BiVTe4 (P2/m, #10)
functional: PBE+D3(BJ)
average first-shell bond length around the Te site: 2.701 Å

CuMnV2Te7 (C2, #5)
functional: PBEsol
average first-shell bond length around the Te site: 2.663 Å

Cu6SeTe5 (Cm, #8)
functional: PBEsol
average first-shell bond length around the Te site: 2.561 Å

NiPTe3 (C2/m, #12)
functional: rev-vdW-DF2
average first-shell bond length around the Te site: 2.592 Å